Simulation summary

| Compound | System | Theory | Remark | Result |
|---|---|---|---|---|
| HfO2 (amorphous, 6.7 surface OH per nm²) | surface O atom (bonded to 2 H and Hf; accepting an H bond from O, donating 2 H bonds to O; 1.5 Å below the adsorbate-free surface's top heavy atom) beside reacted hexafluoroacetylacetone (enol) (split into C5HF6O2 (on Hf) and H (on O)), adsorbate coverage of 0.84 per nm² | r²SCAN ΔSCF on r²SCAN+rVV10 geometries | its lab check passed, but had no case like this; one small patch, and a learned potential made the glass; other products may be lower | O 1s binding energy (referenced to the vacuum level of the adsorbate-free surface, calibrated to one measured line) 537.67 eV; O 1s binding energy shift relative to the substrate peak 3.32 eV; O 1s initial-state shift vs. the substrate line 1.78 eV; ΔBE_final(O 1s) vs. substrate peak 1.54 eV |
| bare TiN(100) | O atom (in MoO2; bonded to Mo, and to Ti of the surface; one of 2 alike) of the adsorbed product of the step MoO2Cl* → MoO2* + Cl* (earlier: MoO2Cl2 dissociates at its bond to Cl), coverage 0.86 per nm² | RPBE ΔSCF on r²SCAN+rVV10 geometries | its lab check passed, but had no case like this; the product may have lower forms | oxygen 1s electron binding energy below the Fermi level after calibration against a single experimental peak 529.70 eV |
| hydroxylated α-Al2O3(0001) surface with 15.3 bridging OH groups per nm² | surface O atom (bonded to H and 2 Al, and to Si of the adsorbate; donating 2 H bonds to O; 0.1 Å above the adsorbate-free surface's top heavy atom) beside intact adsorbed SiH2, adsorbate coverage of 0.73 per nm² | HSE06 ΔSCF on r²SCAN+rVV10 geometries | its lab check passed, but had no case like this | O 1s binding energy (referenced to the vacuum level of the adsorbate-free surface, calibrated to one measured line) 536.56 eV; O 1s binding energy shift relative to the substrate peak 2.40 eV |
| clean amorphous InGaZnO4 surface | surface O atom (bonded to Ga, Zn and In, and to Mg of the adsorbate; 1.7 Å below the adsorbate-free surface's top heavy atom) beside intact adsorbed MgCp2, adsorbate coverage of 0.86 per nm² | PBEsol ΔSCF on r²SCAN+rVV10 geometries | its lab check passed, but had no case like this; one small patch, and a learned potential made the glass; partly dissociated, with a bond stretched by over 18%; at best metastable, as a reacted form is lower | O 1s binding energy (referenced to the vacuum level of the adsorbate-free surface, calibrated to one measured line) 536.24 eV; O 1s binding energy shift relative to the substrate peak 0.15 eV |
| hydroxylated α-cristobalite SiO2(101) (single silanols, 4.9 OH/nm²) | surface O atom (bonded to Si, and to Al of the adsorbate; 0.4 Å below the adsorbate-free surface's top heavy atom) beside the adsorbed product of the step O-AlMe(OiPr)* + NH3 → O-Al(NH2)(OiPr)* + CH4 (earlier: AlMe2(OiPr) monomer binds at O-H and loses Me as CH4), adsorbate coverage of 0.61 per nm² | HSE06 ΔSCF on r²SCAN+rVV10 geometries | its lab check passed, but had no case like this; the product may have lower forms | O 1s binding energy (referenced to the vacuum level of the adsorbate-free surface, calibrated to one measured line) 536.85 eV; O 1s binding energy shift relative to the substrate peak -1.10 eV |
| amorphous Al2O3 between Ru(0001) electrodes | O atom (bonded to 4 Al at 1.91 to 1.98 Å; 4.7 Å into the amorphous Al2O3 from the electrode's outer plane) in a stack | LAK ΔSCF on r²SCAN geometries | atoms' shifts narrowly missed their lab check; one small model of the interface; the stack has a lower, rebuilt form; the oxide's binding energies are probably too high | O 1s CEBE (zero at E_F, scale calibrated to one measured line) 531.81 eV |
| W(110)/a-SiO2/W(110) stack with 1.8 extra O atoms per nm² | O atom (bonded to 1 Si at 1.65 Å and 3 W at 2.17 to 2.25 Å; 1.4 Å outside the electrode's outer plane) in a stack | PBEsol ΔSCF on r²SCAN geometries | atoms' shifts narrowly missed their lab check; one small model of the interface; the stack has a lower, rebuilt form; the oxide's binding energies are probably too high | O 1s CEBE (zero at E_F, scale calibrated to one measured line) 532.49 eV |
| monoclinic HfO2(010) between Pt(111) electrodes | mean line of the regular O atoms 3 to 5.5 Å from the metal in the monoclinic HfO2(010) in a stack | PBEsol ΔSCF on r²SCAN geometries | one small model of the interface; the oxide's binding energies are probably too high | O 1s CEBE (zero at E_F, scale calibrated to one measured line) 530.38 eV |
| amorphous Si3N4 slab terminated by NH2 (4.3 nm⁻²) and NH (4.3 nm⁻²) | O atom (bonded to N and Si of the surface) of adsorbed atomic O, adsorbate coverage of 0.86 per nm² | PBEsol ΔSCF on r²SCAN+rVV10 geometries | its lab check passed, but had no case like this; one small patch, and a learned potential made the glass; the surface is metastable, as it has a lower form; a bond of the surface opens; less sure, as electrons probably drifted into a level that the hole pulls down | O 1s binding energy (referenced to the vacuum level of the adsorbate-free surface, calibrated to one measured line) 535.97 eV |
| hydroxylated (-111) surface of monoclinic ZrO2 with 4.5 bridging OH groups per nm² | surface O atom (bonded to 3 Zr, and to Ru of the adsorbate; 1.0 Å below the adsorbate-free surface's top heavy atom) beside intact adsorbed RuO4, adsorbate coverage of 0.75 per nm² | r²SCAN ΔSCF on r²SCAN+rVV10 geometries | its lab check passed, but had no case like this; a bond of the surface opens | O 1s binding energy (referenced to the vacuum level of the adsorbate-free surface, calibrated to one measured line) 534.63 eV; O 1s binding energy shift relative to the substrate peak -0.03 eV; O 1s initial-state shift vs. the substrate line 0.45 eV; ΔBE_final(O 1s) vs. substrate peak -0.48 eV |
| clean wz-ZnO(10-10) surface | surface O atom (bonded to 2 Zn, and to Hf of the adsorbate; 0.3 Å above the adsorbate-free surface's top heavy atom) beside the adsorbed product of the step Hf(NMe2)4 → Hf(NMe2)3* + NMe2*, adsorbate coverage of 0.75 per nm² | HSE06 ΔSCF on r²SCAN+rVV10 geometries | its lab check passed, but had no case like this; the product may have lower forms | O 1s binding energy (referenced to the vacuum level of the adsorbate-free surface, calibrated to one measured line) 535.59 eV; O 1s binding energy shift relative to the substrate peak 0.21 eV |
| Ru(0001), with a quarter layer of O in hcp hollows (2×2) | O atom (bonded to Mo, and to Ru of the surface) of intact adsorbed MoOCl4, coverage 0.99 per nm² | r²SCAN ΔSCF on r²SCAN+rVV10 geometries | its lab check passed, but had no case like this; at best metastable, as a reacted form is lower | oxygen 1s electron binding energy below the Fermi level after calibration against a single experimental peak 530.34 eV |
| O-covered Mo(110) (0.50 ML, threefold sites, 2×1) | surface O atom (bonded to 3 Mo, and to Ru of the adsorbate; 0.1 Å above the adsorbate-free surface's top heavy atom) beside reacted (benzene)(1,3-cyclohexadiene)ruthenium (split into C6H8Ru (on Mo and O) and C6H6 (with no bond to the surface)), adsorbate coverage of 0.89 per nm² | RPBE ΔSCF on r²SCAN+rVV10 geometries | its lab check passed, but had no case like this; other products may be lower | oxygen 1s electron binding energy below the Fermi level after calibration against a single experimental peak 530.66 eV |
| clean Rh(111) | O atom (bonded to S) of intact adsorbed SO2, adsorbate coverage of 1.01 per nm² | RPBE ΔSCF on r²SCAN+rVV10 geometries | - | oxygen 1s electron binding energy below the Fermi level after calibration against a single experimental peak 530.00 eV |
| Si(100)-2×1 surface saturated with H–Si–Si–OH dimers, all oriented the same way within a row | O atom (bonded to Mo; one of 2 alike) of intact adsorbed MoO2Cl2, adsorbate coverage of 0.85 per nm² | HSE06 ΔSCF on r²SCAN+rVV10 geometries | its lab check passed, but had no case like this; at best metastable, as a reacted form is lower; less sure, as electrons probably drifted into a level that the hole pulls down | O 1s binding energy (referenced to the vacuum level of the adsorbate-free surface, calibrated to one measured line) 535.41 eV |
| clean Ir(111) | O atom (bonded to H and C) of intact adsorbed HCOOH, adsorbate coverage of 0.98 per nm² | PBEsol ΔSCF on r²SCAN+rVV10 geometries | - | oxygen 1s electron binding energy below the Fermi level after calibration against a single experimental peak 533.14 eV |
| clean W(110) | O atom (in OH; bonded to H, and to 3 W of the surface; one of 2 alike) of reacted H2O2 (split into 2 × OH (on W)), adsorbate coverage of 0.88 per nm² | r²SCAN ΔSCF on r²SCAN+rVV10 geometries | its lab check passed, but had no case like this; other products may be lower | oxygen 1s electron binding energy below the Fermi level after calibration against a single experimental peak 532.74 eV |
| TiN(111)/Hf0.5Zr0.5O2 (orthorhombic)/TiN(111) + 5.6 O/nm² | O atom (bonded to 2 Zr at 2.10 to 2.43 Å and 2 Hf at 2.13 to 2.33 Å; 4.0 Å into the orthorhombic Hf0.5Zr0.5O2 from the electrode's outer plane that the polarization points away from) in a stack | PBEsol ΔSCF on r²SCAN geometries | atoms' shifts narrowly missed their lab check; one small model of the interface; the oxide has a head-to-head domain wall; the oxide's binding energies are probably too high | O 1s CEBE (zero at E_F, scale calibrated to one measured line) 531.57 eV |
| clean RuAl(110) | O atom (bonded to H and C, and to Al of the surface; donating an H bond to O) of intact adsorbed acetylacetone (enol), adsorbate coverage of 1.00 per nm² | PBEsol ΔSCF on r²SCAN+rVV10 geometries | its lab check passed, but had no case like this | oxygen 1s electron binding energy below the Fermi level after calibration against a single experimental peak 532.60 eV |
| monoclinic HfO2(010) slab contacted on both sides by TiN(001), with a surplus of 3.7 O atoms nm⁻² | O atom (bonded to 4 Hf at 2.09 to 2.50 Å; 4.6 Å into the monoclinic HfO2(010) from the electrode's outer plane) in a stack | LAK ΔSCF on r²SCAN geometries | atoms' shifts narrowly missed their lab check; one small model of the interface; the oxide's binding energies are probably too high | O 1s CEBE (zero at E_F, scale calibrated to one measured line) 530.94 eV |
| amorphous HfO2 on amorphous Al2O3 | mean line of the regular O atoms inside the amorphous HfO2 in a stack | r²SCAN ΔSCF on HSE06 geometries | one small model of the interface | energy of the O 1s core level below the valence band maximum (VBM) of amorphous HfO2, calibrated to a single measured line 528.19 eV |
| HfO2 on GaN(0001) | mean line of the regular O atoms inside the amorphous HfO2 in a stack | PBEsol ΔSCF on HSE06 geometries | one small model of the interface | O 1s core-level energy below the GaN valence band maximum, with one-point calibration to experiment 529.21 eV |
| (100)-oriented Si0.5Ge0.5 in the 2×1 dimer reconstruction with one chemisorbed H at every dimer atom | O atom (in O2; bonded to O, and to Ge of the surface) of reacted O3 (split into O (on Si) and O2 (on Ge and Si)), adsorbate coverage of 0.82 per nm² | HSE06 ΔSCF on r²SCAN+rVV10 geometries | one random arrangement of the alloy; other products may be lower; less sure, as electrons probably drifted into a level that the hole pulls down | O 1s binding energy (referenced to the vacuum level of the adsorbate-free surface, calibrated to one measured line) 536.74 eV |
| amorphous SiO2 between Mo(110) electrodes with 1.8 more O per nm² | O atom (bonded to 2 Si at 1.62 Å with an angle of 139°; 4.4 Å into the amorphous SiO2 from the electrode's outer plane) in a stack | r²SCAN ΔSCF | atoms' shifts narrowly missed their lab check; one small model of the interface; the stack has a lower, rebuilt form; the oxide's binding energies are probably too high | O 1s CEBE (zero at E_F, scale calibrated to one measured line) 532.85 eV |